First-principles data

DFT (PBE) run on intermetallic Ag4In7Bi (space group Amm2, no. 38) (remark: doubtful) finished: mean density of states in a window of roughly ±0.4 eV centred on E_F = 0.394 states/eV per atom
MACE-MPA-0 (machine-learned potential) run on Cd2Ti3O8 (cadmium titanium oxide) (space group R-3m, no. 166) finished: K_0 = 135 GPa